* Si2N2O [Cmc21], Ar migration by the interstitial mechanism, path: the lowest for long-range travel along one line, charge 0: HSE06 (remark: not checked against measurements) migration barrier 0.77 eV, migration volume (positive if pressure raises the barrier) 1.3 Å³, slope of the migration barrier with tensile biaxial strain in the (001) plane -56 meV/%, slope of the migration barrier with tensile strain under uniaxial stress along [100] 4 meV/%
* θ-Al2O3, diffusion of interstitial beryllium, path: the lowest for long-range travel along one line, charge +2: r2SCAN (remark: not checked against measurements) migration barrier 0.85 eV
* HfC [No. 225], diffusion of interstitial zinc: PBEsol on r2SCAN geometries (remark: not checked against measurements) migration barrier (in all three dimensions) 1.72 eV, solution energy at the highest saddle (against bulk Zn) 8.11 eV
* MoP [No. 187], gold diffusing by the vacancy mechanism, occupying the P lattice site, associated with a missing P atom: PBEsol on r2SCAN geometries (remark: not checked against measurements; activation energies built on it missed their lab check) migration barrier (within the (001) plane) 1.75 eV, upper bound on the migration barrier (in all three dimensions) 4.34 eV, top of the highest hop in which the guest moves (above the lowest guest-vacancy pair) 1.72 eV
* NiSi2 [No. 225], diffusion of interstitial beryllium: PBEsol on r2SCAN geometries (remark: not checked against measurements) migration barrier (in all three dimensions) 0.84 eV, solution energy at the highest saddle (against bulk Be) 3.27 eV
* TiSi [No. 62], diffusion of interstitial iridium, cell edges ordered b < c < a: r2SCAN (remark: not checked against measurements) migration barrier (along [010]) 1.72 eV, migration barrier (in all three dimensions) 1.75 eV, solution energy at the highest saddle (against bulk Ir) 4.76 eV
* Ti3SiC2 [No. 194], cadmium diffusing by the vacancy mechanism, occupying the Si lattice site, associated with a missing Si atom: RPBE on r2SCAN geometries (remark: not checked against measurements; activation energies built on it missed their lab check) migration barrier (within the (001) plane) 0.76 eV, top of the highest hop in which the guest moves (above the lowest guest-vacancy pair) 0.76 eV
* zincblende BN, diffusion of interstitial germanium, path: the lowest for long-range travel, charge +2: PBEsol (remark: not checked against measurements) migration barrier 4.55 eV
* fluorite CaF2, diffusion of interstitial nickel, path: the lowest for long-range travel, charge 0: PBEsol (remark: not checked against measurements) migration barrier 0.53 eV, migration volume (positive if pressure raises the barrier) -9.3 Å³, slope of the migration barrier with tensile biaxial strain in the (001) plane (minimum over orientations) 53 meV/%, slope of the migration barrier with tensile biaxial strain in the (001) plane (maximum over orientations) 111 meV/%, slope of the migration barrier with tensile strain under uniaxial stress along [110] (minimum over orientations) 12 meV/%, slope of the migration barrier with tensile strain under uniaxial stress along [110] (maximum over orientations) 45 meV/%
* RuSi [No. 221], nickel diffusing by the vacancy mechanism, occupying the Si lattice site, associated with a missing Si atom: PBEsol on r2SCAN geometries (remark: not checked against measurements; activation energies built on it missed their lab check) migration barrier (in all three dimensions) 2.99 eV, top of the highest hop in which the guest moves (above the lowest guest-vacancy pair) 2.99 eV
* diffusion of the pair of substitutional S and a vacancy on Ir sites along the Σ5 (310)[001] symmetric tilt grain boundary in CsCl-type IrAl: RPBE (remark: not checked against measurements; a lower path may exist) migration barrier (along [001]) 2.23 eV
* WC [No. 187], titanium diffusing by the vacancy mechanism, occupying the W lattice site, associated with a missing W atom: PBEsol on r2SCAN geometries (remark: not checked against measurements; activation energies built on it missed their lab check) migration barrier (within the (001) plane) 3.88 eV, upper bound on the migration barrier (in all three dimensions) 4.24 eV, top of the highest hop in which the guest moves (above the lowest guest-vacancy pair) 2.28 eV
* IrO2 [P42/mnm], In migration by the interstitial mechanism: optB86b-vdW on r2SCAN geometries (remark: not checked against measurements; a structure wasn't relaxed in its final electronic state; too small to resolve in some methods) migration barrier (along [001]) 0.01 eV, migration barrier (in all three dimensions) 1.28 eV
* NbSi2 [P6222], Ti migration by the vacancy mechanism, on Nb's site, paired with a vacancy of Nb: PBEsol on r2SCAN geometries (remark: not checked against measurements; an upper bound; activation energies built on it missed their lab check) migration barrier (along [001]) 4.79 eV, upper bound on the migration barrier (in all three dimensions) 5.06 eV, top of the highest hop in which the guest moves (above the lowest guest-vacancy pair) 4.23 eV
* Ni2Si [Pnma], Pt migration by the interstitial mechanism, axes b < a < c: optB86b-vdW on r2SCAN geometries (remark: not checked against measurements; the whole cell distorts, so it may depend on the cell's size) migration barrier (along [010]) 1.31 eV, migration barrier (within the (100) plane) 1.31 eV, migration barrier (in all three dimensions) 1.46 eV, solution energy at the highest saddle (against bulk Pt) 4.19 eV
* ZrB2 [P6/mmm], Pd migration by the interstitial mechanism: r2SCAN (remark: not checked against measurements) migration barrier (within the (001) plane) 3.37 eV, upper bound on the migration barrier (in all three dimensions) 3.49 eV, energy of the true interstitial above the lowest form, where it takes a host atom's site 3.02 eV, migration barrier as a true interstitial, never resting on a host atom's site 0.35 eV
* diffusion of the pair of substitutional Co and a vacancy on Ru sites along the Σ3 (111)[1-10] symmetric tilt grain boundary in CsCl-type RuAl: RPBE (remark: not checked against measurements) migration barrier (along [1-10]) 2.12 eV, migration barrier (along [11-2]) 2.12 eV, migration barrier in the easiest direction minus the bulk's 0.09 eV, migration barrier in the easiest direction minus the bulk's, plus the segregation energy -0.69 eV
* Hf [No. 194], magnesium diffusing by the vacancy mechanism, occupying the Hf lattice site, associated with a missing Hf atom: r2SCAN (remark: not checked against measurements) migration barrier (within the (001) plane) 1.01 eV, upper bound on the migration barrier (in all three dimensions) 1.13 eV, top of the highest hop in which the guest moves (above the lowest guest-vacancy pair) 0.96 eV, solute-vacancy binding energy (positive if they attract) 0.03 eV
* Ta [Im-3m], Cr migration by the vacancy mechanism, path: the lowest for long-range travel, on Ta's site, paired with a vacancy of Ta: RPBE migration barrier 1.23 eV
* diffusion of the pair of substitutional Cl and a vacancy on Al sites along the Σ5 (310)[001] symmetric tilt grain boundary in L12 Al3Sc: PBEsol (remark: not checked against measurements) migration barrier (along [001]) 1.38 eV
* TaB2 [No. 191], indium diffusing by the vacancy mechanism, occupying the Ta lattice site, associated with a missing Ta atom: RPBE on r2SCAN geometries (remark: not checked against measurements; activation energies built on it missed their lab check) migration barrier (within the (001) plane) 5.47 eV, upper bound on the migration barrier (in all three dimensions) 7.57 eV, top of the highest hop in which the guest moves (above the lowest guest-vacancy pair) 0.78 eV
* diffusion of the interstitial H along the Σ7 (321)[-111] symmetric tilt grain boundary in CsCl-type NiAl: RPBE (remark: not checked against measurements) migration barrier (along [-111]) 0.35 eV, migration barrier (along [1-45]) 0.71 eV, migration barrier in the easiest direction minus the bulk's -0.15 eV, migration barrier in the easiest direction minus the bulk's, plus the segregation energy -0.62 eV
* Si atom adsorbed on the Si termination of MnP-type PdSi(001), bulk-terminated, minimum-surface-energy termination: r2SCAN (remark: this method missed its lab check on pure metals' adatoms; its lowest form is Si vacancy plus 2 × Si adatom; a lower path may exist; a lower form of the defect may exist; may depend on the cell's size; this ideal face wouldn't be stable in equilibrium) migration barrier (along [010]) 1.19 eV, migration barrier counted from the lowest metastable state on its path (along [010]) 0.69 eV, saddle-point energy relative to the unreconstructed defect (along [010]) 0.98 eV, migration barrier (across [010]) 1.29 eV, migration barrier counted from the lowest metastable state on its path (across [010]) 1.22 eV, saddle-point energy relative to the unreconstructed defect (across [010]) 1.07 eV
* diffusion of the Ti self-interstitial along the Σ3 (111)[1-10] symmetric tilt grain boundary in rock-salt TiN: RPBE (remark: not checked against measurements) migration barrier (along [1-10]) 1.10 eV, migration barrier (along [11-2]) 1.10 eV, migration barrier in the easiest direction minus the bulk's 0.94 eV, migration barrier in the easiest direction minus the bulk's, plus the segregation energy -0.53 eV
* RhSi [No. 62], diffusion of interstitial zinc, lattice parameters b < a < c: PBEsol on r2SCAN geometries (remark: not checked against measurements) migration barrier (along [010]) 0.31 eV, migration barrier (within the (100) plane) 0.68 eV, migration barrier (in all three dimensions) 1.55 eV, solution energy at the highest saddle (against bulk Zn) 2.94 eV
* NbN [No. 187], germanium diffusing by the vacancy mechanism, occupying the N lattice site, associated with a missing N atom: PBEsol on r2SCAN geometries (remark: not checked against measurements; a structure wasn't relaxed in its final electronic state; activation energies built on it missed their lab check) migration barrier (within the (001) plane) 3.55 eV, upper bound on the migration barrier (in all three dimensions) 5.73 eV, top of the highest hop in which the guest moves (above the lowest guest-vacancy pair) 2.92 eV
* MoC [P-6m2], Os migration by the interstitial mechanism: r2SCAN (remark: not checked against measurements) migration barrier (within the (001) plane) 1.50 eV, upper bound on the migration barrier (in all three dimensions) 3.40 eV, solution energy at the highest saddle (against bulk Os) 11.20 eV, energy of the true interstitial above the lowest form, where it takes a host atom's site 0.12 eV, migration barrier as a true interstitial, never resting on a host atom's site 1.91 eV
* NbB2 [No. 191], diffusion of interstitial gold: r2SCAN (remark: not checked against measurements; the ideal crystal is unstable in this method; a lower path may be missing) migration barrier (within the (001) plane) 4.08 eV, upper bound on the migration barrier (in all three dimensions) 4.70 eV, solution energy at the highest saddle (against bulk Au) 13.04 eV, migration barrier as a true interstitial, never resting on a host atom's site 0.11 eV
* diffusion of the interstitial H along the coincidence interface of NiAl(110) with N-terminated wurtzite AlN(000-1), 8:11 supercell match, relative rotation 12.4°, with the strain (3.7% and -2.7%) applied to AlN: RPBE (remark: the same calculation in r2SCAN missed its lab check; an idealized interface) migration barrier (along [001]) 0.85 eV, migration barrier (along [1-10]) 0.55 eV, migration barrier in the easiest direction minus the bulk's 0.05 eV, migration barrier in the easiest direction minus the bulk's, plus the segregation energy -0.72 eV
* Nb2N [No. 162], diffusion of interstitial cadmium: optB86b-vdW on r2SCAN geometries (remark: not checked against measurements) migration barrier (within the (001) plane) 1.36 eV, upper bound on the migration barrier (in all three dimensions) 3.02 eV, solution energy at the highest saddle (against bulk Cd) 8.61 eV
* diffusion of the interstitial C along the coincidence interface of Si-terminated CoSi2(111) with bcc Ta(110), matched at 5:8 surface cells, rotated by 24.7°, Ta strained by 0.5% and -1.5%: RPBE (remark: the same calculation in r2SCAN missed its lab check; an idealized interface; the defect probably lies lower away from the interface) migration barrier (along [-101]) 1.20 eV, migration barrier (along [1-21]) 1.20 eV
* diffusion of the interstitial N along the coincidence interface of Si-terminated NiSi2(111) with Si-terminated 3C-SiC(111), matched at 9:13 surface cells, rotated by 13.9°, SiC strained by 2.9% and 2.9%: r2SCAN (remark: this method missed its lab check; an idealized interface) migration barrier (along [-101]) 1.85 eV, migration barrier (along [1-21]) 1.85 eV, migration barrier in the easiest direction minus the bulk's 1.44 eV, migration barrier in the easiest direction minus the bulk's, plus the segregation energy -0.53 eV